Q: What does r2SCAN give for a Ga atom (bonded to 5 O; 3.63 Å from the defect) at an O vacancy (charge 0; the missing O was bonded to 1 In and 2 Zn; nearest metals Zn at 1.6 Å, In at 1.6 Å, Zn at 1.9 Å, Ga at 3.4 Å and Ga at 3.6 Å) in amorphous In-Ga-Zn oxide (In:Ga:Zn = 1:2:1) (remark: such values missed their lab check; a learned potential made the glass)?
A: The quadrupole interaction constant C_Q of the ⁷¹Ga nucleus is 14.4 MHz and the EFG asymmetry parameter η is 0.51.

Q: What does optB88-vdW//rev-vdW-DF2 give for CH₃O* on F-precovered Ru(0001), 11.8 F nm⁻² (simulation cell of 1.02 nm² in the surface plane) (remark: the same calculation in rev-vdW-DF2 missed its lab check on clean surfaces)?
A: The formation energy w.r.t. CH₄(g) + H₂O(g) + H₂(g) is 0.61 eV and the ΔE_ads relative to the clean surface (positive = weaker adsorption) is 0.34 eV.

Q: What does HSE06 on r2SCAN geometries give for an H atom (neighbours Ga at 1.67 Å (which has 4 O), In at 2.12 Å (4 O); nearest O at 2.55 and 2.66 Å) at an O vacancy holding one H (charge 0; as H on metal; the missing O was bonded to 1 In and 2 Ga; nearest metals Ga at 1.7 Å, In at 2.2 Å, Ga at 2.8 Å, Ga at 2.8 Å and Ga at 3.3 Å) in amorphous In-Ga-Zn oxide (In:Ga:Zn = 1:3:2) (remark: not checked against measurements; a learned potential made the glass; this form is never the stable one in HSE06)?
A: The isotropic ¹H HFCC is 6.9 MHz, the ¹H hyperfine coupling tensor principal component (smallest in magnitude) is 4.7 MHz, the second-strongest principal hyperfine coupling to the hydrogen-1 nucleus is 4.8 MHz and the ¹H HFCC (largest-magnitude principal component) is 11.1 MHz.

Task: estimate the rev-vdW-DF2//r2SCAN+rVV10 result for the etch step (*N)2(*NH)Si(OCH3) + HF(g) → (*N)2SiF(OCH3)···*NH2 (HF adding across the Si-N back bond (to *NH)) on β-Si3N4(0001) with 6.0 NH2 and 6.0 NH per nm² (1.50 nm² cell) (remark: not checked against measurements).
Answer: initial-state adsorption energy E_ad (negative for binding) -0.81 eV

Q: What does r2SCAN give for B at a vacancy trap on the Si sublattice of CoSi₂ [Fm-3m] (B with 4 Co and 3 Si neighbors)?
A: The shortest boron-cobalt distance is 1.98 Å, the shortest boron-silicon distance is 2.33 Å and the distance from B to the nearest ideal Si lattice site (vacant) is 0.51 Å.

Q: What does optB88-vdW on rev-vdW-DF2 geometries give for an ordered monolayer of the thiol C2H6S (R-SH → RS* + ½ H2, R = ethyl) on bare Rh(111) surface (molecular coverage 4.02 nm⁻², 1 per periodic cell) (remark: not checked against measurements)?
A: The SAM formation energy per molecule vs the unfunctionalized surface and gas-phase precursor (negative if exothermic) is -2.05 eV.

Q: What does DD-r2SCAN give for a vacancy of Ti in rutile TiO2 [P42/mnm] (net spin 0 μB at charge -2 and 1 μB at charge -3, in a metastable form at charge -3) (remark: one charge is never the lowest (negative U); depends on the cell's size; the host also self-traps holes; such barriers missed their lab check, and real ones can be far lower)?
A: The classical hole-capture energy barrier from the crossing of the configuration-coordinate curves, initial charge -3 is 1.32 eV and the Marcus barrier height for hole trapping at the defect with charge -3 is 2.11 eV.

Task: estimate the DD-r2SCAN result for Cd on Ti's site in tetragonal SrTiO3 [I4/mcm] (net spin 1 μB at charge +1 and 0 μB at charge 0, in a metastable form at charge 0) (remark: depends on the cell's size; may include a distortion of the host itself; such values missed their lab check).
Answer: accepting-mode phonon energy ħΩ for charge state +1, along the +1/0 configuration coordinate 30 meV, energy released on relaxing charge state 0 from the equilibrium geometry of charge state +1 to its own 1.54 eV, Huang–Rhys factor in charge state 0, starting from the geometry of charge state +1 44, accepting-mode phonon energy ħΩ for charge state 0, along the +1/0 configuration coordinate 30 meV and FWHM at 0 K of the luminescence from electron capture by a centre of charge +1 0.62 eV

Task: estimate the HISS result for a Te dopant on an O site in corundum (Al₂O₃) (spin magnetic moments of 1 and 0 μB in charge states +1 and 0, respectively) (remark: such values missed their lab check).
Answer: photon energy of vertical emission on electron capture at charge +1, if radiative 3.69 eV, vertical defect-to-conduction-band transition energy, initial charge 0 6.58 eV, vertical transition energy for radiative hole capture, initial charge state 0 2.87 eV and vertical excitation energy from the VBM to the defect level, initial charge state +1 5.76 eV

Q: What does binary-encounter-Bethe (BEB) theory on Hartree-Fock orbitals with an ωB97M-V threshold give for gaseous Mo(NMe2) (name: (dimethylamido)molybdenum) (remark: not checked against measurements)?
A: The electron-impact TICS at 8 eV is 0.459 Å², the electron-impact TICS at 10 eV is 1.26 Å² and the electron-impact TICS at 12 eV is 2.28 Å².

Task: estimate the LAK on r2SCAN geometries result for a Zn atom (bonded to 4 O; 3.99 Å from the defect) at an O vacancy (charge +2; the missing O was bonded to 1 Ga and 2 Zn; nearest metals Zn at 1.9 Å, Ga at 2.2 Å, Zn at 2.6 Å, Ga at 3.2 Å and Ga at 3.9 Å) in amorphous Ga-Zn oxide (Ga:Zn = 1:2) (remark: such values missed their lab check; a learned potential made the glass; includes a lasting rearrangement of the glass).
Answer: C_Q(⁶⁷Zn) 20.5 MHz

Q: What does r2SCAN on HSE06 geometries give for a Hf dopant on a La site neighboring an O monovacancy in hexagonal La₂O₃ [P-3m1] (charge -3, spin 1, on the O site with 4 La at a mean 2.39 Å, about Cs symmetry, nucleus: Hf with 3 O at 2.04 Å, part of the defect, 3.44 Å from the atom with the most spin) (remark: the ground state is unsure)?
A: The Voronoi spin population of the atom is 0.102 electrons.

Q: What does HSE06 give for an Y dopant on a Zr site neighboring H at an interstitial site in ordered Hf₀.₅Zr₀.₅O₂ [Pc] (polar orthorhombic phase, Hf and Zr in alternate (001) planes, charge -1, spin 1/2, about C1 symmetry, nucleus: Zr with 7 O at 2.04 to 2.31 Å, 3.55 Å from the atom with the most spin) (remark: hardly checked against measurements for such a metal; this charge is never the stable one; much of the isotropic part may be the PAW potential's error; the isotropic part is numerically unsure by about 3 MHz; the orbital term is left out, and may be large; the isotropic part lacks core polarization)?
A: The ⁹¹Zr principal hyperfine coupling constant of smallest magnitude is -9.20 MHz, the intermediate-magnitude principal value of the ⁹¹Zr hyperfine tensor is -10.3 MHz and the largest-magnitude principal value of the ⁹¹Zr hyperfine tensor is -11.9 MHz.

Q: What does HISS give for H_i near the a-La₂O₃/a-SiO₂ interface (distance to interface 1 = 2.8 Å, in a-La₂O₃, local coordination 1 La + 1 O at q = +1, 4 La at q = -1) (remark: one site in one model; a metastable level in HSE06; the H stays a proton, with its electrons on the stack's own atoms; not converged with the cell's size; its depth differs with its charge; the same calculation in HSE06 missed its lab check)?
A: The (0/-1) charge transition level above the VBM of amorphous La₂O₃ is 2.84 eV.

Task: estimate the harmonic transition-state theory on rev-vdW-DF2 result for Al–acac bond scission in Al(acac)(CH₃)₂* yielding Al(CH₃)₂* + acac* on Cu(111) (acac: acetylacetonate) (remark: this method missed its lab check on barriers; DFT didn't follow the whole path).
Answer: base-10 logarithm of the forward reaction rate constant in s⁻¹ at 200 °C -2.8, base-10 logarithm of the forward reaction rate constant in s⁻¹ at 300 °C 0.0, base-10 logarithm of the forward reaction rate constant in s⁻¹ at 400 °C 1.9, log10 of the backward rate constant in site⁻¹ s⁻¹ at 300 °C and unit coverages 11.8 and common logarithm of the reaction probability per molecule striking the surface from the gas at 300 °C -11.1

Task: estimate the r2SCAN with semicore states result for a Zn atom (bonded to 4 O at 1.94 to 2.12 Å) in amorphous 2:3:1 indium-gallium-zinc oxide (melt-quench model no. 3, without defects) (remark: such values missed their lab check; a learned potential made the glass).
Answer: C_Q(⁶⁷Zn) 22.8 MHz